Formula & Symmetry & Functional & Mixing energy relative to MgLaZnIn and MgLaCdIn in the F4̄3m structure [meV per atom] \\
\hline
In₄Cd₃ZnLa₄Mg₄ & P4̄3m, #215 & DFT-r2SCAN & -0.007 \\